Q: What does r2SCAN+rVV10 give for Ga₃N₂As (R32, #155)?
A: The volume is 20.4 Å³ per atom.